Computed values

Crystal, Symmetry, Method, Result
RhMn2Sc3Ge3, "Amm2, #38", r²SCAN, nearest neighbours (Mn–Ge) 2.55 Å; nearest neighbours (Rh–Ge) 2.57 Å; nearest neighbours (Sc–Ge) 2.78 Å
GaNi12Hf3, "P4/mmm, #123", r²SCAN, nearest neighbours (Ni–Ga) 2.49 Å; nearest neighbours (Ni–Ni) 2.49 Å; nearest neighbours (Hf–Ni) 2.59 Å
BaTe3S6, "Cmc21, #36", r2SCAN+rVV10, nearest neighbours (Te–S) 2.35 Å; nearest neighbours (Ba–S) 3.13 Å
KPbB5O9, P21/c, r²SCAN, nearest neighbours (B–O) 1.34 Å; nearest neighbours (Pb–O) 2.27 Å; nearest neighbours (K–O) 2.63 Å
Tl2Na3I5, "R-3m, #166", r2SCAN+rVV10, nearest neighbours (Na–I) 3.21 Å; nearest neighbours (Tl–I) 3.47 Å
Al12Mg16Si, "Cm, #8", r²SCAN, nearest neighbours (Al–Si) 2.65 Å; nearest neighbours (Al–Al) 2.66 Å; nearest neighbours (Mg–Al) 2.83 Å; nearest neighbours (Mg–Si) 2.86 Å; nearest neighbours (Mg–Mg) 3.01 Å
Cu5Ge4, "C2, #5", r²SCAN, nearest neighbours (Cu–Cu) 2.41 Å; nearest neighbours (Cu–Ge) 2.42 Å
SnCsI3, "P4/mbm, #127", r2SCAN+rVV10, nearest neighbours (Sn–I) 3.10 Å; nearest neighbours (Cs–I) 3.92 Å
C7H5IO, "P212121, #19", r2SCAN+rVV10, nearest neighbours (C–H) 1.08 Å; nearest neighbours (C–O) 1.22 Å; nearest neighbours (C–C) 1.38 Å; nearest neighbours (C–I) 2.11 Å
NH4W(N2H5)S4, Pnma, r2SCAN+rVV10, nearest neighbours (N–H) 1.02 Å; nearest neighbours (W–S) 2.18 Å
ZnRuNiNb, "I-4m2, #119", r²SCAN, nearest neighbours (Nb–Ni) 2.64 Å; nearest neighbours (Nb–Ru) 2.64 Å; nearest neighbours (Ni–Zn) 2.64 Å
Sc6Sn2O, Fm-3m, r²SCAN, nearest neighbours (Sc–O) 2.25 Å; nearest neighbours (Sc–Sn) 3.17 Å
Fe2YBa3O8, "P-3m1, #164", r2SCAN+U, nearest neighbours (Fe–O) 1.78 Å; nearest neighbours (Y–O) 2.23 Å; nearest neighbours (Ba–O) 2.42 Å
Ca2ZnPuO6, P21/c, r2SCAN+U, nearest neighbours (Pu–O) 2.03 Å; nearest neighbours (Zn–O) 2.07 Å; nearest neighbours (Ca–O) 2.34 Å
Sr5AuIn4, P4/mmm, r²SCAN, nearest neighbours (Sr–Au) 3.36 Å; nearest neighbours (Sr–In) 3.47 Å
Al2MgBa2Sb4, "C2/m, #12", r2SCAN+rVV10, nearest neighbours (Al–Sb) 2.61 Å; nearest neighbours (Mg–Sb) 2.97 Å; nearest neighbours (Ba–Sb) 3.53 Å
PbK2RbCl5, "Immm, #71", r2SCAN+rVV10, nearest neighbours (Pb–Cl) 2.72 Å; nearest neighbours (K–Cl) 3.04 Å; nearest neighbours (Rb–Cl) 3.77 Å
ScCuBi2Se5, "Cmc21, #36", r2SCAN+rVV10, nearest neighbours (Cu–Se) 2.39 Å; nearest neighbours (Sc–Se) 2.67 Å; nearest neighbours (Bi–Se) 2.74 Å
Mg2CdZnSe4, I-42m, r2SCAN+rVV10, nearest neighbours (Zn–Se) 2.45 Å; nearest neighbours (Mg–Se) 2.56 Å; nearest neighbours (Cd–Se) 2.65 Å
AgLa4N, "Pmmn, #59", r²SCAN, nearest neighbours (La–N) 2.31 Å; nearest neighbours (La–Ag) 3.02 Å
Zn9CuPd2, "P-1, #2", r²SCAN, nearest neighbours (Pd–Zn) 2.57 Å; nearest neighbours (Cu–Zn) 2.60 Å; nearest neighbours (Zn–Zn) 2.60 Å
CaSbO2Br, "P21/m, #11", r²SCAN, nearest neighbours (Sb–O) 1.97 Å; nearest neighbours (Ca–O) 2.32 Å; nearest neighbours (Ca–Br) 2.97 Å
HfCeK2S4, "P2/m, #10", r2SCAN+rVV10, nearest neighbours (Hf–S) 2.60 Å; nearest neighbours (Ce–S) 2.83 Å; nearest neighbours (K–S) 3.05 Å
Mo2B3, "Cmcm, #63", r²SCAN, nearest neighbours (B–B) 1.77 Å; nearest neighbours (Mo–B) 2.26 Å